Calculated properties

α-cristobalite SiO2(101) surface with 4.9 OCH3 groups per nm², surface O atom (bonded to Si, and to Al of the adsorbate; 1.5 Å below the adsorbate-free surface's top heavy atom) beside reacted AlCl3 (split into AlCl2 (on O) and CH3Cl (with CH3 from the slab, with no bond to the surface)), surface coverage 0.61 nm⁻²; r2SCAN on r2SCAN+rVV10 geometries (remark: other products may be lower); Bader charge of O (ground state) -1.62 e; Bader charge of O (with the core hole, counting its charge) -0.90 e